monoclinic SnSi4C5 (Cm); DFT (PBEsol); unit cell dimension a 10.52 angstrom; unit-cell edge length b 3.167 angstrom; c lattice constant 7.782 angstrom; density 4.282 g cm⁻³; mean nearest-neighbour distance 1.905 angstrom; angle β between the conventional lattice vectors a and c 119.5 degrees
Pb4SSe2Te (R3m), +1% biaxial strain in the (0001) plane, other dimensions held; GFN1-xTB (tight binding); E_strained − E_unstrained 3.205 meV per atom; ⟨σ∥⟩ (tension positive) 1.908 GPa